Calculated properties

an As vacancy near the interface of pseudomorphic In0.5Ga0.5As on InP(001), 3.7 Å into the In0.5Ga0.5As from interface 1, at a site bonded to 2 Ga + 2 In
functional: HSE06 hybrid DFT
remark: one site in one model; this method missed its lab check
effective correlation energy U (charge +2): -0.59 eV
effective correlation energy U (charge +1): 1.32 eV

interstitial O near the interface of orthorhombic HfO2(100) on amorphous SiO2, 1.2 Å into the amorphous SiO2 from interface 1, bonded to 2 O at charge +2, bonded to 1 Hf + 1 Si at charge -2
functional: HSE06 hybrid DFT
remark: one site in one model; not converged with the cell's size; this method missed its lab check
effective correlation energy U (charge -1): -0.49 eV

interstitial oxygen in amorphous indium zinc oxide (In:Zn = 5:1), where, in charge state 0, a peroxide bond joins an O with 2.13 and 2.21 Å bonds to In and an O with 2.14, 2.33 and 2.63 Å bonds to In
functional: r2SCAN meta-GGA
remark: a learned potential made the glass; not checked against measurements, and a related check on crystals missed; a single hole may be bound too weakly; one site in one model; includes a lasting rearrangement of the glass
effective correlation energy U: -0.52 eV

an O vacancy near the interface of GeO2 on Ge(111), 1.4 Å into the amorphous GeO2 from interface 1, at a site bonded to 2 Ge
functional: HSE06 hybrid DFT
remark: one site in one model; not converged with the cell's size; this method missed its lab check
effective correlation energy U (charge +1): -1.38 eV

near-interface Si_C defect in SiO2/4H-SiC(1-100), in 4H-SiC, d = 5.6 Å from interface 2, site CN = 4 (Si)
functional: HISS
remark: one site in one model; the same calculation in HSE06 missed its lab check
effective correlation energy U (charge +1): 0.64 eV

interstitial H near the interface of amorphous Al2O3 on ZnO(11-20), 1.9 Å from interface 1 in a-Al2O3, bonded to 1 O for q = +1 and to 1 Al for q = -1
functional: r2SCAN meta-GGA
remark: one site in one model; the same calculation in HSE06 missed its lab check
effective correlation energy U (charge 0): -3.46 eV

interstitial oxygen in amorphous indium gallium oxide (In:Ga = 1:5), at a site where it rests at charge 0 as a peroxide ion, with O bonded to Ga at 1.86 Å, Ga at 2.35 Å, and O bonded to Ga at 2.04 Å, Ga at 2.19 Å, In at 2.32 Å
functional: DD-PBE0
remark: a learned potential made the glass; not checked against measurements, and a related check on crystals missed; a single hole may be bound too weakly; one site in one model; includes a lasting rearrangement of the glass
effective correlation energy U: -0.89 eV

interstitial O near the HfO2/Ge(001) interface, 0.5 Å into the Ge from interface 1, the upper (001) face of Ge against HfO2, bonded to 2 Ge at charge +2, bonded to 1 Ge + 1 Hf at charge -2
functional: r2SCAN meta-GGA
remark: one site in one model; includes a wider rearrangement of the stack; not converged with the cell's size; the same calculation in HSE06 missed its lab check
effective correlation energy U (charge +1): -0.19 eV